At the r2SCAN meta-GGA level, Sc3AlO6 (#148) shows an in-plane (ab) hole effective mass of 3.3 m₀ and a hole eff. mass (c direction) of 2.2 m₀.

At the r2SCAN+rVV10 level, C15H10N4O2 (#2) shows an effective mass of holes in the [1−10] direction of 1.9 m₀ and a hole effective mass at 15° from [10−1] of 46 m₀.

According to r2SCAN+rVV10, C17H16N4 (#7) has a hole eff. mass (c direction) of 4.4 m₀, a b-axis hole effective mass of 24 m₀ and a mh* (⊥ bc plane) of 26 m₀.

At the r2SCAN meta-GGA level, CaBi7Ti6O24 (#1) shows a hole mass mh at 9° off the b-axis of 2.8 m₀ and a hole effective mass at 9 degrees from the direction perpendicular to the bc plane of 8.4 m₀.

According to r2SCAN meta-GGA, Ge7Si9 (#1) has a b-axis hole effective mass of 0.20 m₀, a hole effective mass at 2° from the a axis of 0.29 m₀ and a hole effective mass at 2° from the c* axis of 0.42 m₀.

According to r2SCAN+rVV10, C5H15NO7P2 (#2) has a hole effective mass at 4° from [101] of 8.1 m₀, a hole effective mass mh* at 21° from the b* axis of 14 m₀ and a hole effective mass at 29° from [11−1] of 22 m₀.

At the r2SCAN+U level, NaMnVCl6 (#163) shows an in-plane (ab) hole effective mass of 5.0 m₀ and a hole eff. mass (c direction) of 6.3 m₀.

According to r2SCAN+rVV10, Sr2P2Se6 (#148) has an in-plane (ab) hole effective mass of 0.88 m₀ and a hole eff. mass (c direction) of 1.4 m₀.

According to r2SCAN+rVV10, RaGa2Br8 (#12) has a b-axis hole effective mass of 0.78 m₀, a hole effective mass at 7° from [10−1] of 4.2 m₀ and a hole effective mass at 22° from [101] of 9.5 m₀.

According to r2SCAN+rVV10, K2GeI2Cl2 (#139) has an in-plane (ab) hole effective mass of 0.16 m₀.

According to r2SCAN+U, BaSm2CoO5 (#71) has a hole effective mass along the a axis of 2.2 m₀, a hole eff. mass (c direction) of 12 m₀ and a b-axis hole effective mass of 32 m₀.

According to r2SCAN meta-GGA, pyrargyrite (Ag3SbS3) (R3c) has an in-plane (ab) hole effective mass of 0.44 m₀ and a hole eff. mass (c direction) of 0.94 m₀.